Computed values

wurtzite GaN [P63mc], Al on Ga's site next to a vacancy of Ga, charge -2, spin 1/2, about C1 symmetry, nucleus: Ga with 4 N at 1.92 to 1.95 Å, 1.93 Å from the atom with the most spin / DFT-HSE06 (remark: the isotropic part lacks core polarization) / isotropic hf interaction constant a of ⁶⁹Ga -97.0 MHz / ⁶⁹Ga anisotropic hyperfine parameter b (A∥ = a + 2b) 3.21 MHz